| Crystal | Space group | Case | Method | Result | observed |
|---|---|---|---|---|---|
| Li<sub>3</sub>N | No. 221 | - | HISS | calculated electronic band gap 2.22 eV | Li3N (P6/mmm): band gap 2.2 eV (300 K) |
| LaP2O4I | P4/mmm | - | r2SCAN | volume per atom 15.8 Å³ per atom | - |
| Sn<sub>3</sub>PbTe<sub>4</sub> | No. 221 | - | rVV10+SOC | volume per atom 34.2 Å³ per atom | - |
| Ba<sub>6</sub>Se<sub>3</sub>TeS<sub>2</sub> | No. 12 | -3% equibiaxial strain in (001), other strain components zero | r2SCAN | calculated lowest direct band-gap energy E<sub>dir</sub> 2.035 eV | - |
| HfTe | No. 109 | - | rev-vdW-DF2 | frequency of the lowest Γ-point optical mode (negative values denote imaginary frequencies) 82.36 cm^-1 | - |
| CaCu<sub>3</sub> | No. 166 | - | PET-OMat-S (machine-learned potential) | c<sub>44</sub> 15.82 GPa; Poisson's ratio ν<sub>H</sub> in the Hill approximation 0.310; longitudinal wave speed c<sub>L</sub> in a polycrystal 4.187 km/s; polycrystalline transverse sound velocity 2.198 km/s; Debye temperature Θ<sub>D</sub> from the average sound velocity 278.1 K | - |
| TiCo2Pt | P4/mmm | - | PBEsol+SOC | density of states within about 0.2 eV of the Fermi energy 0.907 states/eV per atom; largest on-site spin moment 1.067 Bohr magnetons; magnitude of the largest atomic orbital magnetic moment 0.064 Bohr magnetons | - |
| Ag2ScInS4 | I-4 | +3.6% shear strain between [001] and [100] | r2SCAN | frequency of the lowest Γ-point optical mode (negative values denote imaginary frequencies) 31.80 cm^-1; direction-averaged optical dielectric constant 6.014; directionally averaged long-wavelength refractive index 2.452 | - |
| CaRu<sub>2</sub>GeAs | No. 107 | - | PET-OMat-S (machine-learned potential) | E<sub>form</sub> -0.58 eV per atom | - |
| Y<sub>4</sub>As<sub>3</sub>S | No. 65 | - | PET-OMAD-S (machine-learned potential) | volume per atom 22.9 Å³ per atom | - |
| KAgO2 | C2/c | +0.5% biaxial strain in the (001) plane | DD-r²SCANH | calculated electronic band gap 4.00 eV | - |
| hcp Ba | - | - | r2SCAN | density of states within about 0.2 eV of the Fermi energy 1.579 states/eV per atom; mean Fermi speed 2.687 10⁵ m/s | - |
| Ba2TlSbO6 | I4/m | - | LDA | m<sub>e</sub>* 0.34 m₀ | - |
| Si<sub>2</sub>GeSSe<sub>5</sub> | No. 156 | - | r²SCAN+rVV10 | mass per unit volume 4.751 g/cc; average nearest-neighbour interatomic distance 2.465 Å; cell parameter a 3.491 Å; lattice parameter c 18.40 Å; mean bond length between the Si site and its 6 nearest neighbours 2.466 Å | - |
| Hf<sub>4</sub>Nb<sub>4</sub>NiPd<sub>3</sub> | No. 107 | - | SevenNet-0 (machine-learned potential) | volume per atom 18.0 Å³ per atom | - |
| NbV<sub>3</sub>O<sub>10</sub> | No. 6 | - | PBEsol | direction-averaged hole mass m<sub>h</sub> (harmonic mean) 2.122 m₀ | - |